formula  symmetry  case  functional  remark  result
dissociation of adsorbed MoOF4 into adsorbed MoOF3 and F on CH3-precovered Mo(110) (7.1 CH3 per nm²)  -  surface cell area 1.12 nm²  harmonic transition-state theory on rev-vdW-DF2  this method missed its lab check on clean surfaces' barriers; the barrier may be too high, as the path starts above the reactants' lowest state; the layer rearranges into a higher form than its reference, and a lower one may exist; any barrier to entering the layer is left out; may be too fast, as any rise to the separated fragments isn't counted  log10(reaction probability per collision from the gas) at 300 °C, site blocking by the layer ignored 0.0
tungsten-doped rutile GeO2 (P42/mnm), 4.17% Ge-site substitution, 1.5×10²¹ cm⁻³  -  periodic charge-neutral dopants, lattice of the undoped crystal from r2SCAN, site point group mmm, no spin-orbit coupling  HSE06 on r²SCAN geometries  not checked against measurements; another form is close in energy, and other methods may prefer it  total spin moment per impurity 2 Bohr magnetons; on-site magnetic moment of tungsten 1.55 Bohr magnetons; magnetic moment on the atoms neighboring W 0.03 Bohr magnetons
amorphous In-Ga-Zn-O (In:Ga:Zn = 3:2:1)  -  O atom (bonded to 1 In, 1 Ga and 1 Zn; 2.96 Å from the defect) at an O vacancy (charge +2; the missing O was bonded to 3 In; nearest metals In at 2.0 Å, In at 2.3 Å, In at 2.4 Å, Ga at 3.1 Å and Ga at 3.4 Å)  r2SCAN meta-GGA  not checked against measurements; a learned potential made the glass; without the cell's charged background, about 0.2 eV higher per unit of positive charge; with the core hole its sign may differ  O 1s BE shift (initial state only) vs. mean O BE of the defect-free film -0.19 eV; initial-state O 1s core-level shift (CLS) from the same atom's binding energy in the pristine structure 0.09 eV
anatase TiO2  -  Cr incorporated on the Ti sublattice (Cr_Ti), net magnetization 2 μB (q = +2), 1 μB (q = +1)  HSE06 hybrid DFT  the same atoms are lower as another defect; the spin is unsure  ΔQ (+2/+1) 2.33 amu^½ Å; maximum atomic displacement between charge states +2 and +1 0.21 Å
cubic Y2O3  Ia-3  Si on Y's site next to a vacancy of O, charge +3, on the Y site with 6 O at 2.25 to 2.33 Å, atom: O with 1 Si at 1.67 Å and 3 Y at 2.37 to 2.94 Å, 1.7 Å from the defect  PBEsol ΔSCF on r²SCAN geometries  such values missed their lab check  O 1s XPS chemical shift relative to the defect-free host 1.61 eV
free-standing Hf0.5Zr0.5O2 slab (parent phase: monoclinic P21/c, orientation: (001), cation layers: 6)  -  layer-ordered Hf/Zr, (2×1) surface cell, no adsorbates, 1 Ca on Hf sites with 1 O vacancy per 53 Å² cell, dopants in the middle layers  r²SCAN+rVV10  not checked against measurements  average effective coordination number of Ca 5.6; average Ca–ligand distance in the first coordination shell 2.265 Å; average Bader charge of Ca 1.57 e; min. V_O–Ca spacing 1.98 Å; mean change in the vectors of bonds distant from the dopant sites 0.16 Å
(-111) face of monoclinic-phase HfO2 hydroxylated to 2.3 terminal and 2.3 bridging OH nm⁻² with 2.3 coadsorbed H2O nm⁻²  -  C atom (in C4H12NSi; bonded to 3 H and C; one of 2 alike) of the adsorbed product of the step O-H* + SiH2(NEt2)2 → O-SiH2(NEt2)* + HNEt2, surface concentration Γ = 0.76 nm⁻²  r²SCAN on r²SCAN+rVV10 geometries  the product may have lower forms  ground-state QTAIM charge of C -0.03 e; Bader atomic charge q(C) in the core-hole final state, hole charge counted -1.11 e; Bader electrons gained by the adsorbate upon core-hole creation (overestimates the charge transfer) 0.11; initial-state C 1s CLS range over like atoms (max − min) 0.23 eV
amorphous In-Ga-Zn-O (In:Ga:Zn = 5:1:6)  -  Zn atom (neighbours O at 1.99, 1.99, 2.12 and 2.41 Å; H at 1.69 Å; nearest metal In at 2.97 Å; 1.69 Å from the defect) at interstitial H (charge -1; as H on metal; nearest metals Zn at 1.7 Å, Zn at 1.9 Å, In at 2.3 Å, Zn at 2.5 Å and Zn at 3.1 Å)  HSE06 ΔSCF on r²SCAN geometries  not checked against measurements; a learned potential made the glass; usually not the lowest form at this charge; includes a lasting rearrangement of the glass; without the cell's charged background, about 0.2 eV higher per unit of positive charge  Zn 2p core-level binding energy shift relative to the Zn average in the defect-free film 0.09 eV
bare (110)-oriented NiAl surface  -  ordered monolayer of the carboxylic acid C13H26O2 (R-COOH → RCOO* + ½ H2, R = dodecyl)  r²SCAN+rVV10 on rev-vdW-DF2 geometries  not checked against measurements; a small difference, which magnifies errors  ΔE_rxn per additional molecule for a coverage change from 3.46 to 4.33 nm⁻² (exothermic if negative) -2.6 eV
OsAl  Pm-3m, no. 221  Y diffusion by exchange with a vacancy, replacing aluminum, with an aluminum-site vacancy as its partner  optB86b-vdW on r²SCAN geometries  not checked against measurements; in the lowest pair an atom of Os has filled the Al vacancy and left its own site empty  solute–vacancy binding energy (positive = attractive) 0.63 eV
Si0.5Ge0.5(100)-(2×1), with one F on each dimer atom  -  etch step (*Ge)(*GeF)(*Si)SiF + H(g) → (*GeF)(*Si)SiHF + *Ge• (H• breaking the Si-Ge back bond, from the Si side), at a site with one Si that starts bonded to F at 1.59, Si at 2.35, Ge at 2.39 and Ge at 2.47 Å, whose 2.39 Å bond breaks, 1.22 nm² cell  rev-vdW-DF2//r²SCAN+rVV10  not checked against measurements; one random arrangement of the alloy  energy of reaction (infinitely separated reactants to product) -1.38 eV
hydrogen diffusion along the CSL heterointerface of Ir(111) and N-terminated TaN(0001) in the WC structure  -  domain-matched at 16:13 surface unit cells, 13.9° twist, TaN carrying strains of 2.7% and 2.7%  DFT (PBEsol)  the same calculation in r2SCAN missed its lab check; an idealized interface  Q ∥ [-101] (incl. any defect formation) 1.00 eV; Q ∥ [1-21] (incl. any defect formation) 1.00 eV; activation energy in the easiest direction minus the bulk value 0.57 eV; activation energy in the easiest direction minus the bulk value, plus the segregation energy -0.65 eV
amorphous gallium zinc oxide with an atomic Ga:Zn ratio of 1:5  -  O atom (bonded to 4 Zn; 3.70 Å from the defect) at interstitial H (charge +1; as a hydroxyl; nearest metals Zn at 2.3 Å, Zn at 2.4 Å, Zn at 2.4 Å, Ga at 2.6 Å and Zn at 3.1 Å)  LAK on r²SCAN geometries  such values missed their lab check; a learned potential made the glass; includes a lasting rearrangement of the glass  ¹⁷O QCC (C_Q) -1.33 MHz
amorphous Al2O3  -  one triplet O2 molecule  transition-state theory on r²SCAN on r²SCAN+rVV10 geometries  not checked against measurements; a learned potential made the glass; the search can miss sites where the gas takes an electron or reacts; for the intact gas, which may also react with the glass; uncertain by an order of magnitude or more; a real film may be far more permeable; in some cells the gas reacts beyond the saddle, or the gas is partly an ion, which semilocal DFT favours, or some of the gas's spin passes to the glass, or a lower path may be missing, or what the saddle joins is unconfirmed, or the barrier is only a lower bound for its path, or the top is approximate, as no saddle converged, or the gas only turns or shifts at the saddle  log10 P (P in mol m⁻¹ s⁻¹ Pa⁻¹, dilute gas, 25 °C, median of 5 cells) -96.9; log10 P (P in mol m⁻¹ s⁻¹ Pa⁻¹, dilute gas, 200 °C, median of 5 cells) -67.0; log10 P (P in mol m⁻¹ s⁻¹ Pa⁻¹, dilute gas, 400 °C, median of 5 cells) -51.7
low quartz (SiO2)  -  Ge-S pair (Ge_Si–S_O), ground-state configuration in each charge state  r2SCAN meta-GGA  not checked against measurements  P_min (q = 0), lowest principal value of the elastic dipole tensor P_ij (P > 0 for expansion) 2.4 eV; intermediate eigenvalue of the elastic dipole tensor in charge state 0 (positive for lattice expansion) 4.3 eV; highest principal component of the elastic dipole tensor, P_max (charge state 0, positive for expansion of the host) 10.6 eV
AlN  -  Sc-vacancy pair (Sc_Al–Va_N), charge 0, spin 1/2, about Cs symmetry, nucleus: Al with 4 N at 1.87 to 1.90 Å, 5.35 Å from the atom with the most spin, mean of 2 alike  DD-PBE0 on HSE06 geometries  the isotropic part lacks core polarization  isotropic component of the aluminum-27 hyperfine interaction 22.9 MHz; axial part b of the aluminum-27 hyperfine interaction (A∥ = A_iso + 2b) 1.61 MHz
Mo(C6H6)2 adsorbate on a Mo/Si-terminated (110) slab of tetragonal MoSi2  -  -  detailed balance with unit sticking on optB88-vdW//rev-vdW-DF2  the same calculation in rev-vdW-DF2 missed its lab check on binding energies  common logarithm of the desorption rate coefficient k_des in s⁻¹ at 200 °C 6.4; common logarithm of the desorption rate coefficient k_des in s⁻¹ at 300 °C 8.1; common logarithm of the desorption rate coefficient k_des in s⁻¹ at 400 °C 9.2
amorphous indium zinc oxide with an atomic In:Zn ratio of 1:5  -  Zn atom (neighbours O at 1.90, 1.95, 1.97 and 2.04 Å; nearest metal Zn at 2.68 Å), pristine, quenched model 6  LAK ΔSCF on r²SCAN geometries  not checked against measurements; a learned potential made the glass  Zn 2p core-level binding energy shift relative to the Zn average in the defect-free film -0.24 eV
amorphous indium gallium oxide with an atomic In:Ga ratio of 2:1  -  O atom (bonded to 1 In and 2 Ga at 1.84 to 2.09 Å), pristine, quenched model 4  HSE06 on r²SCAN geometries  such values missed their lab check; a learned potential made the glass  ¹⁷O QCC (C_Q) 4.78 MHz
Ge(110):H (1 H per top Ge)  -  etch step (*Ge)(*GeH)2GeH + I(g) → (*Ge)(*GeH)2Ge• + HI(g) (I• taking H), 1.36 nm² surface cell  HSE06-D3(BJ)//r²SCAN+rVV10  not checked against measurements; without the halogen atom's spin-orbit coupling  E_ads of the reactant (negative if bound) -0.73 eV; ΔE_rxn with reactants and products at infinite separation -0.25 eV
the reaction 6 HfN(s) + (CH3)2NNH2(g) → 2 Hf3N4(s) + 2 CH4(g)  -  -  r²SCAN+rVV10//rev-vdW-DF2  not checked against measurements  E_elec(products) − E_elec(reactants) -4.45 eV; Gibbs reaction energy at 200 °C, all gases at 1 bar each -5.06 eV; Gibbs reaction energy at 300 °C, all gases at 1 bar each -5.15 eV; Gibbs reaction energy at 400 °C, all gases at 1 bar each -5.24 eV
aqueous-phase scission of the niobium–oxygen bond in NbO(OH)2-ONbO(OH)2 (a molecular model for Nb2O5) by the F⁻ ion  -  plus 3 explicit H2O, etchant conc. 1 M, route beginning with attachment of the incoming group to the metal  r²SCAN-D4/SMD//B3LYP-D4  this method missed its lab check; includes the metal's uptake of water; the metal may hold too few waters; forms with a further bridge, which can be much lower, were left out  relative Gibbs energy of the pre-reactive complex (25 °C, separated reactants as zero) -29.4 kJ mol⁻¹; G_rel of the 1st TS (forming Nb–F bond, 25 °C, zero at separated reactants) -22.1 kJ mol⁻¹; Gibbs free energy of the intermediate (bond intact, new non-water ligand on the metal) relative to the separated reactants at 25 °C -64.3 kJ mol⁻¹; relative Gibbs energy of the post-reaction complex (25 °C, separated reactants as zero) -32.0 kJ mol⁻¹
TiTaN2  I41/amd, no. 141  Ge diffusing interstitially, ordered alloy  r2SCAN meta-GGA  not checked against measurements  migration barrier in all three dimensions 2.22 eV; solution energy at the highest saddle point, relative to bulk Ge 11.19 eV; energy cost of the true interstitial over the most stable form, where it replaces a host atom on its site 1.08 eV; activation energy for migration as a true interstitial, with no stop on a host atom's site 1.44 eV
amorphous InGaZnO4  -  O atom (bonded to 1 In, 2 Ga and 1 Zn; 2.48 Å from the defect) at an O vacancy holding one H (charge -1; as H on metal; the missing O was bonded to 1 In, 1 Ga and 1 Zn; nearest metals Ga at 1.7 Å, Zn at 1.7 Å, In at 2.4 Å, Ga at 2.6 Å and In at 2.9 Å)  LAK on r²SCAN geometries  such values missed their lab check; a learned potential made the glass; it may ionize in a larger cell; metals trap two of the electrons, and in HSE06 such forms are almost never as stable as charge +1  ¹⁷O QCC (C_Q) -2.02 MHz
gaseous Ga(NMe3)  -  name: (trimethylamine)gallium  binary-encounter-Bethe (BEB) theory on G0W0 levels//ωB97X-D3(BJ)  not checked against measurements  total electron impact ionisation cross-section at 50 eV 15.7 Å²; total electron impact ionisation cross-section at 70 eV 16.1 Å²; total electron impact ionisation cross-section at 100 eV 15.4 Å²; total electron impact ionisation cross-section at 200 eV 12.1 Å²; total electron impact ionisation cross-section at 500 eV 7.24 Å²; total electron impact ionisation cross-section at 1000 eV 4.47 Å²
Ru  Fm-3m  in hydrostatic tension  RPBE  past the first instability in r2SCAN  hydrostatic stress σ_h (tension positive) at 4% average linear strain 25.5 GPa; hydrostatic stress σ_h (tension positive) at 6% average linear strain 32.8 GPa; hydrostatic stress σ_h (tension positive) at 8% average linear strain 37.5 GPa; hydrostatic stress σ_h (tension positive) at 10% average linear strain 40.3 GPa; hydrostatic stress σ_h (tension positive) at 12% average linear strain 41.6 GPa; hydrostatic stress σ_h (tension positive) at 14% average linear strain 41.8 GPa
pristine nickel (111) substrate  -  surface Ni atom (bonded to H and 9 Ni, and to N of the adsorbate; 0.2 Å above the adsorbate-free surface's top heavy atom) beside the adsorbed product of the step N2H4 → NHNH2* + H* (N2H4 dissociates at a bond to H), surface concentration Γ = 1.20 nm⁻²  PBEsol ΔSCF on r²SCAN+rVV10 geometries  the product may have lower forms; about the mean of a spin-split line  Ni 2p3/2 BE shift from the substrate signal 0.14 eV
amorphous indium gallium oxide with an atomic In:Ga ratio of 1:2  -  O atom (bonded to 2 In and 2 Ga; 2.50 Å from the defect) at an O vacancy holding one H (charge -1; as H on metal; the missing O was bonded to 3 In and 1 Ga; nearest metals Ga at 1.8 Å, In at 2.2 Å, In at 2.4 Å, In at 2.7 Å and Ga at 2.8 Å)  r2SCAN meta-GGA  such values missed their lab check; a learned potential made the glass; metals trap two of the electrons, and in HSE06 such forms are almost never as stable as charge +1; includes a lasting rearrangement of the glass  ¹⁷O QCC (C_Q) 3.32 MHz; electric-field-gradient (EFG) asymmetry η 0.37
bare MgO(100)  -  ligand transfer O* + COF2 → O-COF* + F*, which hands F to a top Mg atom (originally bonded to 5 O), 1.41 nm² cell  r²SCAN+rVV10  the saddle may be that of another motion  ZPVE correction to the activation barrier from the adsorbed state -0.01 eV; ZPE correction to the transition-state energy (vs. separated reactants) 0.03 eV
wurtzite GaN  P63mc  Mn on Ga's site, charge +1, spin 3/2, about Cs symmetry, nucleus: Ga with 4 N at 1.93 to 2.02 Å, 3.18 Å from the atom with the most spin  HSE06 hybrid DFT  the isotropic part lacks core polarization  A_iso(⁶⁹Ga) 19.8 MHz; Ga-69 dipolar hyperfine constant A_dip (A∥ = A_iso + 2A_dip) 1.02 MHz
pristine Al(111) slab  -  band of the rock of CH3 bonded to N (mixed with the umbrella of CH3 bonded to Si; the highest in wavenumber of 3 such; one mode per cell) at the reacting site after the step SiMe3* → SiMe2* + Me* (earlier: SiMe3(NMe2) dissociates at its bond to NMe2), cell area 1.1 nm²  DFT (PBEsol)  such values missed their lab check in r2SCAN+rVV10; the product may have lower forms  wave number (harmonic) 1178 1/cm
pre-reactive complex for the protonolysis reaction RhF6 + HCl → RhClF5 + HF in the gas phase  -  total spin 3/2  ωB97X-D3(BJ)  -  H–F distance (bond formed in the reaction) 2.35 Å; Mayer bond order of the H–F bond formed in the reaction 0.00